Computed values

Al₃Ga₃As₄Bi₂ [No. 8] | DFT (PBE) | E_f -0.23 eV/atom